Computed values

According to r²SCAN+rVV10, single Nb atom on freestanding 1H-WSe2 monolayer with one Se vacancy in the top Se layer (remark: this method missed its lab check; the top is a crossing of two electronic states) has a transition-state energy for penetration relative to the free atom of -1.32 eV, a formation energy of the pass-through transition state, referenced to bulk Nb of 5.44 eV and an energy change from an adatom on the pristine sheet to the transition state for crossing the sheet of 0.38 eV.

At the r²SCAN+rVV10 level, single Ta atom on freestanding pristine monolayer MoS2 in the 1H phase (remark: this method missed its lab check) shows a transition-state energy for penetration relative to the free atom of -1.24 eV and a formation energy of the pass-through transition state, referenced to bulk Ta of 7.07 eV.

According to HSE06+rVV10 on r²SCAN+rVV10 geometries, single Nb atom on freestanding pristine monolayer MoS2 in the 1H phase (remark: the same calculation in r2SCAN+rVV10 missed its lab check) has a transition-state energy for penetration relative to the free atom of -1.08 eV.

At the r²SCAN+rVV10 level, Li single atom on pristine 1T-phase HfSe2 monolayer, free-standing (remark: this method missed its lab check; may not be converged) shows a transition-state energy for penetration relative to the free atom of 0.72 eV and a formation energy of the pass-through transition state, referenced to bulk Li of 2.34 eV.

According to RPBE on r²SCAN+rVV10 geometries, single Al atom on freestanding 1H-MoTe2 monolayer with an Te divacancy formed by removing the top and bottom Te atoms of one column (remark: the same calculation in r2SCAN+rVV10 missed its lab check; may not be converged) has a transition-state energy for penetration relative to the free atom of -1.77 eV and an energy change from an adatom on the pristine sheet to the transition state for crossing the sheet of -0.84 eV.

According to HSE06+rVV10 on r²SCAN+rVV10 geometries, In adatom on a free-standing 1T-TiS2 monolayer with a nearest-neighbour S divacancy across the layer, one vacancy in the top and one in the bottom face (remark: the same calculation in r2SCAN+rVV10 missed its lab check; includes a lasting relaxation of the sheet; the empty opening is metastable) has a transition-state energy for penetration relative to the free atom of -1.37 eV and an energy change from an adatom on the pristine sheet to the transition state for crossing the sheet of 1.41 eV.

At the HSE06+rVV10 on r²SCAN+rVV10 geometries level, one Sn atom on free-standing monolayer 1T-PtSe2 with one Pt vacancy (remark: the same calculation in r2SCAN+rVV10 missed its lab check; may not be converged; the atom pulls one of the sheet's from its place) shows a transition-state energy for penetration relative to the free atom of -2.96 eV and an energy change from an adatom on the pristine sheet to the transition state for crossing the sheet of -1.36 eV.

At the RPBE-D3(0) on r²SCAN+rVV10 geometries level, one Se atom on free-standing pristine hexagonal bilayer SiO2 (remark: r2SCAN+rVV10 missed the one such barrier measured; partly strain, at r2SCAN+rVV10's lattice constant) shows a transition-state energy for permeation relative to the free atom of 1.30 eV.

According to rev-vdW-DF2 on r²SCAN+rVV10 geometries, Mg adatom on a free-standing 1T-SnS2 monolayer with a nearest-neighbour S divacancy across the layer, one vacancy in the top and one in the bottom face (remark: the same calculation in r2SCAN+rVV10 missed its lab check; may not be converged) has a transition-state energy for penetration relative to the free atom of -1.03 eV and an energy change from an adatom on the pristine sheet to the transition state for crossing the sheet of 1.11 eV.

According to rev-vdW-DF2 on r²SCAN+rVV10 geometries, one V atom on free-standing monolayer 1H-MoS2 with a vacancy of one Mo and three of its S neighbours (cut from the upper face) (remark: the same calculation in r2SCAN+rVV10 missed its lab check; the top is a crossing of two electronic states) has a transition-state energy for penetration relative to the free atom of -6.55 eV and an energy change from an adatom on the pristine sheet to the transition state for crossing the sheet of -3.89 eV.

At the rev-vdW-DF2 on r²SCAN+rVV10 geometries level, Au adatom on a free-standing GaSe monolayer containing a single top-layer Se vacancy (remark: the same calculation in r2SCAN+rVV10 missed its lab check; the highest hop lies on one face, not in the crossing) shows a transition-state energy for penetration relative to the free atom of -0.57 eV and an energy change from an adatom on the pristine sheet to the transition state for crossing the sheet of 0.30 eV.

At the RPBE on rev-vdW-DF2 geometries level, single K atom on freestanding 1H-NbS2 monolayer with one S vacancy in the top S layer (remark: the same calculation in r2SCAN+rVV10 missed its lab check) shows a transition-state energy for penetration relative to the free atom of 3.22 eV and an energy change from an adatom on the pristine sheet to the transition state for crossing the sheet of 6.39 eV.